Calculated properties

- rhombohedral Zn3GaFeO6 in No. 160: PBEsol density of states N(E) averaged over approximately E_F ± 0.4 eV 0.214 states/eV per atom, near-E_F spin polarization -66.45 %, largest atomic spin magnetic moment 2.082 μB
- Ti8Al4CN3 in P-3m1, -1% uniaxial strain along [1-100]: PBEsol density of states N(E) averaged over approximately E_F ± 0.4 eV 0.429 states/eV per atom, energy difference ΔE with respect to the unstrained lattice 1.142 meV/atom, uniaxial stress (tension positive) -2.908 GPa